Simulation summary

Compound & Space group & Case & Method & Result \\
\hline
In$_6$P$_4$SbAs & #3 & substitutional Cd on the In site (next to 1 As, 2 P and 1 Sb), site fraction 1/12 & r2SCAN+rVV10 & calculated widest gap near the Fermi level 0.339 eV; calculated gap between filled and empty levels 0.000 eV \\
In$_2$GaAlAs$_4$(010) surface & #8 & 10.5 Å thick & DFT (PBE) & electron affinity 4.1 eV \\
LaFe2Ir2As12 & C2/m & - & PET-OMat-S (machine-learned potential) & energy of formation -0.5 eV per atom \\
orthorhombic PdS$_2$ & #61 & two-dimensional structure, 1-layer slab & optB88-vdW & ionization potential 5.8 eV \\
WGeSi & - & (100) surface slab, t ≈ 8 Å, outermost Ge atoms replaced with C & DFT (PBEsol) & density of states within about 0.2 eV of the Fermi level 0.488 states/eV per atom \\
MnVO$_4$ & #65 & neutral Mn vacancy defect, cell size N$_{atoms}$ = 24 & DFT (PBEsol) & mean outward shift of the defect site's first shell of neighbours 0.147 Å; largest shift of a host atom 0.263 Å \\
Rb$_2$PdC$_2$(11$\bar{2}$0) surface & #164 & 10.7 Å thick & PET-OMAD-S (machine-learned potential) & surface energy 0.3 J/m² \\
IrPtGeSi & #31 & - & DFT (PBEsol) & volume 15 Å³ per atom \\
ordered Zr$_{0.25}$Ti$_{0.75}$O$_2$ & #6 & - & DFT (PBEsol) & lattice constant a 6.039 Å; lattice constant b 3.790 Å; lattice constant c 9.187 Å \\
ordered W$_{0.5}$Mo$_{0.5}$(010) surface & #65 & 4.5 Å thick & PET-MAD-S 1.6 (machine-learned potential) & surface energy 3.1 J/m² \\
AlBP$_2$ & #156 & substitutional Ge on the B site (site 3 of 3), site fraction 1/9 & DFT (PBEsol) & substitution energy 0.0 eV \\
HfSn$_2$SSe$_5$ & #8 & two-dimensional structure, thickness of 2 layers & r2SCAN+D3(BJ) & electron affinity 5.5 eV \\